Simulation summary

At the GGA-PBEsol level, a foreign Pd atom on the (111) crystal face of Cu (#225) (stepped (557) surface, no reconstruction, close-packed A steps separated by 12.4 Å terraces, one step-edge Cu replaced by Pd every 7.6 Å along the edge) shows a vertical distance above the unrelaxed step edge of -0.02 Å, a lateral offset from the unrelaxed step edge toward the lower terrace of -0.02 Å and a d_min(Pd-Cu) of 2.54 Å.